{"compound": "tetragonal LaPtIn4Ga2", "space_group": "No. 123", "system": "-3% biaxial strain in the (001) plane", "method": "DFT (r2SCAN)", "density of states within about 0.2 eV of the Fermi level [states/eV per atom]": 0.235, "energy relative to the unstrained cell [meV/atom]": 15.01, "mean in-plane stress, positive in tension [GPa]": -3.475}
{"compound": "trigonal WHfS2Se2", "space_group": "No. 156", "method": "SCAN", "density of states within about 0.2 eV of the Fermi level [states/eV per atom]": 0.265}
{"compound": "orthorhombic Zr2Al3", "space_group": "No. 43", "system": "-3% biaxial strain in the (001) plane", "method": "MS-B86bl", "density of states within about 0.2 eV of the Fermi level [states/eV per atom]": 0.513, "energy relative to the unstrained cell [meV/atom]": 26.31, "mean in-plane stress, positive in tension [GPa]": -7.825}
{"compound": "monoclinic In2Sb2Se3Te3", "space_group": "No. 10", "system": "on the lattice of Bi2Sb2Se3Te3", "method": "DFT (LDA)", "density of states within about 0.2 eV of the Fermi level [states/eV per atom]": 0.299}
{"compound": "TiCr2S6", "space_group": "C2/m", "system": "+1.5% uniaxial strain along [010], other dimensions held", "method": "r²SCAN+rVV10", "density of states within about 0.2 eV of the Fermi level [states/eV per atom]": 0.407, "spin polarisation near the Fermi level [%]": 51.18, "largest spin moment on one atom [μB]": 2.553, "energy relative to the unstrained cell [meV/atom]": 1.623, "uniaxial stress, positive in tension [GPa]": 1.918}
{"compound": "rhombohedral Zr2W3Cr", "space_group": "No. 166", "method": "DFT (LDA)", "density of states within about 0.2 eV of the Fermi level [states/eV per atom]": 0.532}
{"compound": "orthorhombic ScGa2", "space_group": "No. 63", "method": "LAK", "density of states within about 0.2 eV of the Fermi level [states/eV per atom]": 0.516}
{"compound": "Nb2S3Te", "system": "sheet", "method": "mBEEF", "density of states within about 0.2 eV of the Fermi level [states/eV per atom]": 0.734}